Computed values

When Zn4SSeTe2 [#6] (under 1.5 GPa) is calculated with GGA-PBE (remark: doubtful), the direction-averaged hole mass mh (harmonic mean) is 0.416 m₀.

When InGaZnO4 [#160] is calculated with PBE+D3 (remark: doubtful), the direction-averaged hole mass mh (harmonic mean) is 1.022 m₀.

We ran GGA-PBE on In4SeS3 [#6] ([001], [010] shear strain component = +2.4%) (remark: doubtful: it relaxed to a cell whose proportions differ from the given one's by over 8%) and found that its direction-averaged hole mass mh (harmonic mean) is 0.691 m₀, its E_strained − E_unstrained is 0.716 meV/atom and its shearing stress is 0.358 GPa.

We ran r²SCAN on Ge2Sn3O10 [#65] and found that its direction-averaged hole mass mh (harmonic mean) is 1.485 m₀.

We ran GGA-PBE on ScYAl2O6 [#164] ((0001) biaxial strain, ε = -3%) and found that its direction-averaged hole mass mh (harmonic mean) is 1.224 m₀, its E_strained − E_unstrained is 18.12 meV/atom and its half-trace of the in-plane stress tensor (compression negative) is -8.880 GPa.

We ran DFT-LDA on CdZnSe2 [#115] (under biaxial strain of +3% in the (001) plane, other dimensions fixed) and found that its direction-averaged hole mass mh (harmonic mean) is 0.109 m₀.

When InAl3O6 [#8] ((001) biaxial strain, ε = +1%) is calculated with PBE+D3(BJ), the direction-averaged hole mass mh (harmonic mean) is 2.886 m₀, the E_strained − E_unstrained is 1.889 meV/atom and the half-trace of the in-plane stress tensor (compression negative) is 2.836 GPa.

When antifluorite Na2Se [#225] ((110) biaxial strain, ε = +1%) is calculated with PBEsol+SOC, the direction-averaged hole mass mh (harmonic mean) is 0.742 m₀.

When CaSc2HfO6 [#155] is calculated with vdW-DF-cx, the direction-averaged hole mass mh (harmonic mean) is 0.785 m₀.

When Ce2SnO6 [#164] is calculated with optB88-vdW, the direction-averaged hole mass mh (harmonic mean) is 2.163 m₀.

We ran rev-vdW-DF2 on Mo3WS8 [#25] and found that its direction-averaged hole mass mh (harmonic mean) is 0.684 m₀.

We ran GGA-PBEsol on Ga3AlP4 [#160] and found that its direction-averaged hole mass mh (harmonic mean) is 0.234 m₀.

When ZrSn2S3Se3 [P3m1] is calculated with rev-vdW-DF2 (remark: doubtful: the gap is so narrow that the bands may be inverted), the direction-averaged hole mass mh (harmonic mean) is 0.268 m₀.

We ran GLLB-SC on NaCl-type KI and found that its direction-averaged hole mass mh (harmonic mean) is 1.272 m₀.

When Ca2PbSnF8 [P4mm] is calculated with PBE+D3(BJ), the direction-averaged hole mass mh (harmonic mean) is 2.250 m₀.

When TaNbO5 [Pmm2] is calculated with GGA-PBE, the direction-averaged hole mass mh (harmonic mean) is 1.970 m₀.

We ran revPBE on SbTaO4 [#65] (remark: doubtful) and found that its direction-averaged hole mass mh (harmonic mean) is 1.320 m₀.

We ran rVV10 on ScPbPCl2 [P-6m2] and found that its direction-averaged hole mass mh (harmonic mean) is 1.311 m₀.

When CsRbAg4I6 [#38] is calculated with GGA-PBEsol, the direction-averaged hole mass mh (harmonic mean) is 0.688 m₀.

When α-Al2O3 [#167] is calculated with optB88-vdW, the direction-averaged hole mass mh (harmonic mean) is 0.956 m₀.

When GaAl5P6 [#156] is calculated with DFT-LDA, the direction-averaged hole mass mh (harmonic mean) is 0.328 m₀.

We ran GGA-PBE on Sr2HfTiO6 [#99] (remark: doubtful) and found that its direction-averaged hole mass mh (harmonic mean) is 1.454 m₀.

We ran GGA-PBEsol on Mo2SSe2Te [#156] ((0001) biaxial strain, ε = +0.75%) (remark: doubtful: the gap is so narrow that the bands may be inverted) and found that its direction-averaged hole mass mh (harmonic mean) is 0.928 m₀.

Experiment gives unstrained SiC (phase not stated) a hole mass of 1 m_e (mean value). We ran GGA-PBE on 21R-SiC (uniaxial strain ε = +0.75% along [0001]) and found that its direction-averaged hole mass mh (harmonic mean) is 0.694 m₀, its E_strained − E_unstrained is 0.937 meV/atom and its uniaxial stress (tension positive) is 3.876 GPa.